Computed values

crystal; symmetry; system; theory; remark; ΔE_seg (site adjacent to the fault plane, nearest position, negative = segregation favored) [eV]
Ge; P6₃/mmc, no. 194; Pb substituting for Ge at the I3-type (T2) stacking fault on the (0001) plane, q = 0; r2SCAN (VASP); not checked against measurements; 0.002